Simulation summary

According to r2SCAN+rVV10, Bi2InSbSTe5 (space group Pm) (remark: doubtful) has an electron band mass of 0.28 m₀.